First-principles data

formula; method; remark; Em of the substitutional Ti–Al vacancy pair along [11̄0] [eV]; Em of the substitutional Ti–Al vacancy pair along [112̄] [eV]
Ti diffusion along the Σ3 (111)[1-10] symmetric tilt grain boundary in fcc Al; r2SCAN; this method missed its lab check; 1.72; 1.72